Simulation summary

| formula | space group | system | method | DOS near EF (about ±0.2 eV) [states/eV per atom] |
|---|---|---|---|---|
| KHgH2S2 | P-4m2 | at 8 GPa | DFT (PBEsol) | 0.235 |
| Li2Mg | Cmcm | - | PW91 | 0.486 |